- AgH4O4Sb (P2/m, monoclinic): LDA (remark: doubtful: it includes the strain energy of another functional's geometry) heat of formation -0.95 eV per atom
- Ca2F8PbSn (P4mm, tetragonal): HSE06@PBE calculated smallest valence-to-conduction band gap at the same k-point 4.324 eV
- F4H4NSc (I4/mcm, tetragonal): PET-MAD-S 1.6+D3(BJ) (machine-learned potential) lowest optical phonon frequency at Γ (imaginary shown as negative) -493.6 1/cm
- Ge3Si5C4 (Pm), +2.4% biaxial strain in the (100) plane: PBEsol DOS within ~0.4 eV of E_F 0.169 states/eV per atom